Computed values

- cyclo-C(CH$_2$)CHCHCHCH adsorbed on Ir(111): rev-vdW-DF2 shortest C–Ir bond length between adsorbate and surface 2.13 Å, length of the longest C-C bond within the adsorbed species 1.49 Å